DFT results

- TaNbO$_4$I$_2$ in Pm: r2SCAN calculated density 6.20 g/cm3, energy above the lowest-energy combination of other phases 7 meV/atom, cohesive energy 5.78 eV/atom